PET-MAD-S 1.6 (machine-learned potential) predicts that Mo (-1.2% [001] uniaxial strain) has an E(ε) − E(0) of 1.854 meV/atom and a uniaxial stress σ (positive in tension) of -3.130 GPa.
PET-MAD-S 1.6 (machine-learned potential) gives Ti7W5 [Cmmm, No. 65] (+1.5% (001) biaxial strain) an E(ε) − E(0) of 4.015 meV/atom and a mean biaxial stress (tension positive) of 2.543 GPa.
SevenNet-0+D3(BJ) (machine-learned potential) gives W2MoSe4Te2 [P3m1, No. 156] (+1.5% (0001) biaxial strain) an E(ε) − E(0) of 5.908 meV/atom and a mean biaxial stress (tension positive) of 2.841 GPa.
GGA-PBEsol predicts that Rb3KCa2Pb2 [Pm] (+0.5% biaxial strain in the (100) plane) has an E(ε) − E(0) of 0.073 meV/atom and a mean biaxial stress (tension positive) of 0.078 GPa.
GGA-PBEsol predicts that ordered Hf0.75Zr0.25O2 [P-4m2, No. 115] (-2% (110) biaxial strain) has an E(ε) − E(0) of 13.64 meV/atom and a mean biaxial stress (tension positive) of -10.15 GPa.
SevenNet-l3i5 (machine-learned potential) gives Ti7Mn2 [C2/m, No. 12] (-1.6% (001) biaxial strain) an E(ε) − E(0) of 3.698 meV/atom and a mean biaxial stress (tension positive) of -2.435 GPa.
r²SCAN gives CsPdO6Br [P312, No. 149] ((11-20) plane strained biaxially by +2.25%, remaining dimensions unchanged) an E(ε) − E(0) of 5.674 meV/atom and a mean biaxial stress (tension positive) of 2.651 GPa.
PET-OMat-S (machine-learned potential) predicts that L12 TiCo3 [Pm-3m] (-3% biaxial strain in the (110) plane) has an E(ε) − E(0) of 25.19 meV/atom and a mean biaxial stress (tension positive) of -12.55 GPa.
GGA-PBEsol gives Sr2Pt4AgSb3 [P-4m2, No. 115] (-4.5% [001] uniaxial strain, lateral dimensions fixed) an E(ε) − E(0) of 23.41 meV/atom and a uniaxial stress σ (positive in tension) of -7.648 GPa.
LDA gives Cs3Cl2Br [P-6m2] (-0.8% uniaxial strain along [0001]) an E(ε) − E(0) of 0.199 meV/atom and a uniaxial stress σ (positive in tension) of -0.199 GPa.
GGA-PBEsol gives ordered HgTe0.5S0.5 [P1, No. 1] (+3.6% [100] uniaxial strain, lateral dimensions fixed) an E(ε) − E(0) of 3.092 meV/atom and a uniaxial stress σ (positive in tension) of 1.007 GPa.
MACE-MPA-0 (machine-learned potential) predicts that Ba2PtO2F2 [I4/mmm, No. 139] (-2.4% (110) biaxial strain) has an E(ε) − E(0) of 7.331 meV/atom and a mean biaxial stress (tension positive) of -2.794 GPa.
r²SCAN predicts that Pt3AgCu4 [Pmm2] (-3% uniaxial strain along [010], other dimensions held) (remark: doubtful) has an E(ε) − E(0) of 8.549 meV/atom.
r²SCAN predicts that Hf4MoWPb2 [P4/mmm, No. 123] (+3% (100) biaxial strain) (remark: doubtful) has an E(ε) − E(0) of 16.08 meV/atom.
PET-OMAD-S (machine-learned potential) predicts that PdO2F [C222_1, No. 20] ((010) plane strained biaxially by +3%, remaining dimensions unchanged) has an E(ε) − E(0) of 9.090 meV/atom and a mean biaxial stress (tension positive) of 3.432 GPa.
GGA-PBEsol predicts that V2WSi6 [C222, No. 21] (-2% [001] uniaxial strain) (remark: doubtful) has an E(ε) − E(0) of 6.722 meV/atom.
PET-MAD-S 1.6+D3(BJ) (machine-learned potential) predicts that CdZn5Se4Te2 [P31m, No. 157] (+0.8% (0001) biaxial strain) has an E(ε) − E(0) of 1.090 meV/atom and a mean biaxial stress (tension positive) of 0.859 GPa.
GGA-PBEsol predicts that Co6SiSb [P4/mmm, No. 123] (-0.75% [001] uniaxial strain) has an E(ε) − E(0) of 0.471 meV/atom and a uniaxial stress σ (positive in tension) of -1.363 GPa.
PET-MAD-S 1.6 (machine-learned potential) gives Ga2AlN2P [Imm2] (+0.5% biaxial strain in the (010) plane) an E(ε) − E(0) of 0.587 meV/atom and a mean biaxial stress (tension positive) of 1.407 GPa.
rev-vdW-DF2 predicts that NbWSe2Te2 [P3m1, No. 156] (+1% (0001) biaxial strain) has an E(ε) − E(0) of 2.241 meV/atom and a mean biaxial stress (tension positive) of 1.577 GPa.
PET-MAD-S 1.6 (machine-learned potential) predicts that TiNbSn2As2 [P4mm] (+3% biaxial strain in the (001) plane) has an E(ε) − E(0) of 28.57 meV/atom and a mean biaxial stress (tension positive) of 6.959 GPa.
SevenNet-0 (machine-learned potential) predicts that Lu3Cu3SeS5 [P31m, No. 157] (+4.5% shear, axes [1-100] and [11-20]) has an E(ε) − E(0) of 4.379 meV/atom and a shear stress of 1.552 GPa.
MACE-MPA-0 (machine-learned potential) gives Cs2Rb2KCuSb2 [R-3m] (+2% biaxial strain in the (10-10) plane) an E(ε) − E(0) of 2.278 meV/atom and a mean biaxial stress (tension positive) of 0.428 GPa.
SevenNet-0 (machine-learned potential) predicts that SrAuSn2 [Cmcm, No. 63] (+2% [100] uniaxial strain, lateral dimensions fixed) has an E(ε) − E(0) of 1.468 meV/atom and a uniaxial stress σ (positive in tension) of 0.800 GPa.